Crystal  Symmetry  Case  Theory  Remark  Result
NbW2Mo9  Immm  -0.75% biaxial strain in the (010) plane  DFT-r2SCAN  -  longest W bond length in the first coordination shell 2.757 Å; strain perpendicular to the (010) plane 0.672 %
orthorhombic WO<sub>2</sub>Cl<sub>2</sub>  #26  biaxial ε<sub>∥</sub> = -2%, (100) plane  r2SCAN+rVV10  -  longest W bond length in the first coordination shell 1.779 Å; strain perpendicular to the (100) plane 0.529 %
orthorhombic W<sub>2</sub>IrNi  #25  -  DFT-r2SCAN  -  longest W bond length in the first coordination shell 2.814 Å
orthorhombic W<sub>3</sub>Rh<sub>5</sub>  #38  at a pressure of 4.5 GPa  DFT-r2SCAN  -  longest W bond length in the first coordination shell 2.793 Å; relative volume variation -1.395 %
W2RuNi  Pmm2  +1% uniaxial strain along [001]  DFT-r2SCAN  -  longest W bond length in the first coordination shell 2.804 Å; strain averaged over the two transverse directions -0.299 %
W4Nb3Mo  Cm  +1.5% biaxial strain in the (001) plane  DFT-r2SCAN  -  longest W bond length in the first coordination shell 2.827 Å; strain perpendicular to the (001) plane -1.406 %
NiWO4  P2/c  +2% biaxial strain in the (001) plane  DFT-HSE06  not the ground state  longest W bond length in the first coordination shell 2.139 Å; strain perpendicular to the (001) plane -1.389 %
MnP-type WP  Pnma  +3% biaxial strain in the (001) plane  DFT-r2SCAN  -  longest W bond length in the first coordination shell 2.558 Å; strain perpendicular to the (001) plane -2.246 %
orthorhombic WCo  #51  biaxial ε<sub>∥</sub> = -0.75%, (001) plane  DFT-r2SCAN  -  longest W bond length in the first coordination shell 2.718 Å; strain perpendicular to the (001) plane 0.584 %
β-WB  -  uniaxial strain ∥ [001]: +0.5%  DFT-r2SCAN  -  longest W bond length in the first coordination shell 2.482 Å; strain averaged over the two transverse directions -0.140 %
orthorhombic ordered TiW<sub>0.5</sub>Mo<sub>0.5</sub>SSe<sub>3</sub>  #25  biaxial ε<sub>∥</sub> = -2%, (010) plane  r2SCAN+D3(BJ)  -  longest W bond length in the first coordination shell 2.518 Å; strain perpendicular to the (010) plane 0.965 %
monoclinic ordered W<sub>0.5</sub>Mo<sub>0.5</sub>Se<sub>2</sub>  #8  at a pressure of 6 GPa  HSE06+D3  -  longest W bond length in the first coordination shell 2.494 Å; relative volume variation -9.941 %
orthorhombic TaW<sub>5</sub>  #65  -  DFT-r2SCAN  -  longest W bond length in the first coordination shell 2.771 Å